Calculated properties

Task: estimate the LDA+SOC result for PoSe4Te in C2 (remark: doubtful: it includes the strain energy of another functional's geometry).
Answer: energy of formation 0.00 eV per atom